[BEEF-vdW] Gd4PdGa12 (space group Im-3m): density of states within about 0.4 eV of the Fermi level = 0.390 states/eV per atom, largest spin moment on one atom = 6.762 μB
[r²SCAN+SOC] SnPd7Te8 (space group P3m1), close dopant pair: density of states within about 0.4 eV of the Fermi level = 0.525 states/eV per atom
[PBEsol] PdFePt5 (space group Cm): density of states within about 0.4 eV of the Fermi level = 1.153 states/eV per atom, spin polarisation near the Fermi level = -9.68 %, largest spin moment on one atom = 3.090 μB
[vdW-DF3-opt1] Hf6PtAl2 (space group P-62m), H(i)× defect, 27-site supercell: density of states within about 0.4 eV of the Fermi level = 0.796 states/eV per atom
[HISS] Ca2La4As3N2 (space group I4/mmm), V(N)× defect, 33-site supercell: density of states within about 0.4 eV of the Fermi level = 0.268 states/eV per atom
[r²SCAN+SOC] La2ScRh4P3 (space group P-4m2), As(P) defect (8-fold site), substitution level 1/12: density of states within about 0.4 eV of the Fermi level = 0.547 states/eV per atom
[rev-vdW-DF2] Y2InN (space group R-3m), P(N) defect, substitution level 1/7: density of states within about 0.4 eV of the Fermi level = 0.549 states/eV per atom
[LDA] Nb6IrNi (space group Pm-3), Au substituting for Ir, 1 in 4: density of states within about 0.4 eV of the Fermi level = 0.995 states/eV per atom
[BEEF-vdW] Ti3NbGe8 (space group C222), vanadium-on-Nb substitution, substitution level 1/4: density of states within about 0.4 eV of the Fermi level = 0.354 states/eV per atom
[r2SCAN] MoGeO4 (space group I41md): density of states within about 0.4 eV of the Fermi level = 0.150 states/eV per atom, spin polarisation near the Fermi level = 95.84 %
[r²SCAN+D3(BJ)] TiIr2RhAl4 (space group R-3m), Ge(Al) defect (8-fold site), substitution level 1/16 (remark: not the ground state): density of states within about 0.4 eV of the Fermi level = 0.448 states/eV per atom, spin polarisation near the Fermi level = 19.31 %, net spin moment of the cell = 3.475 μB, largest spin moment on one atom = 0.754 μB
[HSE06] ThFe2Ge2 (space group I4/mmm), V(Th)× defect, 25-site supercell: density of states within about 0.4 eV of the Fermi level = 0.469 states/eV per atom
[optPBE-vdW] Pd4CdGa (space group P1): density of states within about 0.4 eV of the Fermi level = 0.344 states/eV per atom
[HSE06] La2Zn3Ge (space group Pmm2): density of states within about 0.4 eV of the Fermi level = 0.633 states/eV per atom
[HSEsol] Zr5N5O2 (space group C2/m), V(Zr)× defect (next to 5 N and 2 O), 36-site supercell: density of states within about 0.4 eV of the Fermi level = 0.102 states/eV per atom
[r2SCAN] V6IrRh3 (space group Amm2): density of states within about 0.4 eV of the Fermi level = 1.009 states/eV per atom, energy of mixing from V3Rh2 and V3Ir2 in the I4/mmm structure = -3.358 meV/atom